Calculated properties

Formula; System; Theory; Defect formation energy [eV]
GeSb2Te4; neutral Ge vacancy in a sheet, 28-atom cell, from the pure elements; DFT-PBEsol; 1.48